Calculated properties

Li1 Lu1 Te2 (11-20) surface (R-3m), t_film = 14.7 Å by HSE06 hybrid DFT → mean distance to the nearest neighbour 2.902 Å, distance between the film's outermost nuclei 13.21 Å, shortest distance between two atoms 2.790 Å
Al1 Sn4 (001) surface (Ccce), t_film = 13.2 Å by DFT (PBEsol) → mean distance to the nearest neighbour 2.858 Å, distance between the film's outermost nuclei 11.79 Å, shortest distance between two atoms 2.772 Å
Ca1 Sr5 Zn6 (100) surface (Cmmm), t_film = 8.0 Å by r2SCAN meta-GGA → mean distance to the nearest neighbour 3.201 Å, distance between the film's outermost nuclei 5.563 Å, shortest distance between two atoms 3.057 Å
Hf1 Po1 (001) surface (Fm-3m), t_film = 8.9 Å by r2SCAN meta-GGA → mean distance to the nearest neighbour 2.883 Å, distance between the film's outermost nuclei 6.804 Å, shortest distance between two atoms 2.710 Å
Ge1 La1 Rh1, (11-20)-oriented film, ~8 Å thick, indexed on the ordered crystal's axes, outermost Ge replaced by Sn by DFT (PBEsol) → mean distance to the nearest neighbour 2.651 Å, height between the outermost atoms 7.530 Å, distance from a replaced site to the nearest atom of the rest of the film 2.633 Å
Mg1 Ni1 Si1 (010) surface (Pnma), t_film = 5.9 Å by r2SCAN meta-GGA → mean distance to the nearest neighbour 2.381 Å, distance between the film's outermost nuclei 4.404 Å, shortest distance between two atoms 2.240 Å
Cd1 Cl6 In1 Rb1 (11-20) surface (P312), t_film = 6.7 Å by r2SCAN meta-GGA → mean distance to the nearest neighbour 2.525 Å, distance between the film's outermost nuclei 6.593 Å, shortest distance between two atoms 2.359 Å
Cd1 Fr1 P1 (101) surface (P4/nmm), t_film = 8.0 Å by HSE06 hybrid DFT → mean distance to the nearest neighbour 2.930 Å, distance between the film's outermost nuclei 7.034 Å, shortest distance between two atoms 2.514 Å
Bi1 Te4 Tl5, (110)-oriented film, ~9 Å thick, indexed on the ordered crystal's axes, outermost Tl replaced by In by DFT (PBEsol) → mean distance to the nearest neighbour 3.051 Å, height between the outermost atoms 7.978 Å, distance from a replaced site to the nearest atom of the rest of the film 3.073 Å
HfGe (Cmcm), (001) surface, 9.6 Å film by r2SCAN meta-GGA → mean distance to the nearest neighbour 2.646 Å, distance between the film's outermost nuclei 8.018 Å, shortest distance between two atoms 2.596 Å
Sc2 Zn2 Zr3 (11-20) surface (R3m), t_film = 9.5 Å by r2SCAN meta-GGA → mean distance to the nearest neighbour 2.818 Å, distance between the film's outermost nuclei 8.216 Å, shortest distance between two atoms 2.719 Å
As1 B1, (110)-oriented film, approx. thickness 12 Å, N instead of the outermost As by DFT (PBEsol) → mean distance to the nearest neighbour 1.865 Å, height between the outermost atoms 8.975 Å, distance from a replaced site to the nearest atom of the rest of the film 1.517 Å
InAl4Sb5 (I-4), (100) surface, 9.8 Å film by DFT (PBEsol) → mean distance to the nearest neighbour 2.720 Å, distance between the film's outermost nuclei 8.701 Å, shortest distance between two atoms 2.658 Å
Heusler TiCo2Si (110) surface, t_film = 4.0 Å by r2SCAN meta-GGA → mean distance to the nearest neighbour 2.355 Å, distance between the film's outermost nuclei 2.255 Å, shortest distance between two atoms 2.352 Å
Sb2 Sn1 Ti6 (10-10) surface (P-62m), t_film = 12.4 Å by r2SCAN meta-GGA → mean distance to the nearest neighbour 2.752 Å, distance between the film's outermost nuclei 10.60 Å, shortest distance between two atoms 2.654 Å
Ag1 Pd1 (11-20) surface (P-6m2), t_film = 4.2 Å by r2SCAN meta-GGA → mean distance to the nearest neighbour 2.713 Å, distance between the film's outermost nuclei 2.796 Å, shortest distance between two atoms 2.585 Å
Y2Pd2In (P4/mbm), (100) surface, 3.8 Å film by r2SCAN meta-GGA → mean distance to the nearest neighbour 2.752 Å, distance between the film's outermost nuclei 2.318 Å, shortest distance between two atoms 2.730 Å
As1 Sc1, (001)-oriented film, approx. thickness 14 Å, Lu instead of the outermost Sc by DFT (PBEsol) → mean distance to the nearest neighbour 2.699 Å, height between the outermost atoms 11.18 Å, distance from a replaced site to the nearest atom of the rest of the film 2.702 Å
O3 Ti1 Zn1 (010) surface (P-1), t_film = 9.7 Å by HSE06 hybrid DFT → mean distance to the nearest neighbour 1.848 Å, distance between the film's outermost nuclei 8.253 Å, shortest distance between two atoms 1.729 Å
Ir1 Ta1 (001) surface (Pmma), t_film = 9.6 Å by r2SCAN meta-GGA → mean distance to the nearest neighbour 2.707 Å, distance between the film's outermost nuclei 7.551 Å, shortest distance between two atoms 2.681 Å
N5 Ta1 Y4 (110) surface (I4), t_film = 21.1 Å by r2SCAN meta-GGA → mean distance to the nearest neighbour 2.219 Å, distance between the film's outermost nuclei 20.01 Å, shortest distance between two atoms 1.985 Å
ordered Mg0.2Cd0.4Hg0.4S (100) surface (I-4m2), t_film = 4.1 Å by HSE06 hybrid DFT → mean distance to the nearest neighbour 2.437 Å, distance between the film's outermost nuclei 4.376 Å, shortest distance between two atoms 2.376 Å
B1 Ni1 (110) surface (I41/amd), t_film = 4.1 Å by r2SCAN meta-GGA → mean distance to the nearest neighbour 1.888 Å, distance between the film's outermost nuclei 2.852 Å, shortest distance between two atoms 1.759 Å
Co7 Ir1 Ni2 (110) surface (C2/m), t_film = 9.8 Å by DFT (PBEsol) → mean distance to the nearest neighbour 2.383 Å, distance between the film's outermost nuclei 8.996 Å, shortest distance between two atoms 2.329 Å
Co1 Pd2 (100) surface (C2/m), t_film = 9.7 Å by r2SCAN meta-GGA → mean distance to the nearest neighbour 2.522 Å, distance between the film's outermost nuclei 9.062 Å, shortest distance between two atoms 2.472 Å
cubic Li2S (110) surface, t_film = 12.0 Å by DFT (PBEsol) → mean distance to the nearest neighbour 2.407 Å, distance between the film's outermost nuclei 9.919 Å, shortest distance between two atoms 2.371 Å
Al4 Mo2 Sc1 (101) surface (I4/mmm), t_film = 4.1 Å by r2SCAN meta-GGA → mean distance to the nearest neighbour 2.586 Å, distance between the film's outermost nuclei 2.516 Å, shortest distance between two atoms 2.241 Å
C3 N2 Ti6 (110) surface (C2/m), t_film = 13.0 Å by r2SCAN meta-GGA → mean distance to the nearest neighbour 2.023 Å, distance between the film's outermost nuclei 12.04 Å, shortest distance between two atoms 1.906 Å
Ge4 Pd5 Pt4 (101) surface (I4/m), t_film = 7.4 Å by r2SCAN meta-GGA → mean distance to the nearest neighbour 2.439 Å, distance between the film's outermost nuclei 5.912 Å, shortest distance between two atoms 2.379 Å
Ga1 La6 Sn2 (10-10) surface (P-62m), t_film = 7.1 Å by r2SCAN meta-GGA → mean distance to the nearest neighbour 3.139 Å, distance between the film's outermost nuclei 5.462 Å, shortest distance between two atoms 3.020 Å
Al2 Cu1 Ru1 (110) surface (Fm-3m), t_film = 10.5 Å by r2SCAN meta-GGA → mean distance to the nearest neighbour 2.525 Å, distance between the film's outermost nuclei 8.504 Å, shortest distance between two atoms 2.480 Å
AgCuSn (I4/mmm), (100) surface, 6.2 Å film by DFT (PBEsol) → mean distance to the nearest neighbour 2.636 Å, distance between the film's outermost nuclei 4.136 Å, shortest distance between two atoms 2.604 Å